Q: What does r2SCAN give for trigonal Sn2CuPd (P-3m1) (remark: without LO-TO splitting)?
A: The top zone-centre optical mode is 215 cm⁻¹.

Q: What does r2SCAN give for NbMo (Cmme) (remark: without LO-TO splitting)?
A: The top zone-centre optical mode is 245 cm⁻¹.

Task: estimate the PBEsol result for trigonal La2Te2S (P-3m1) (remark: without LO-TO splitting).
Answer: top zone-centre optical mode 199 cm⁻¹

Task: estimate the PET-OMAD-S (machine-learned potential) result for cubic AgLi2Ge (F-43m) (remark: without LO-TO splitting).
Answer: top zone-centre optical mode 373 cm⁻¹

Q: What does PBEsol give for tetragonal TiGe3 (I4/mmm) (remark: without LO-TO splitting)?
A: The top zone-centre optical mode is 216 cm⁻¹.

Q: What does PBEsol give for silver subfluoride (Ag2F) (+2% axial strain along [1-100] at fixed cross-section) (remark: without LO-TO splitting)?
A: The top zone-centre optical mode is 244 cm⁻¹.

Q: What does PBEsol give for pyrite-type rhodium diselenide (remark: without LO-TO splitting)?
A: The top zone-centre optical mode is 235 cm⁻¹.

Task: estimate the PBEsol result for hexagonal lanthanum oxysulfide (remark: without LO-TO splitting).
Answer: top zone-centre optical mode 404 cm⁻¹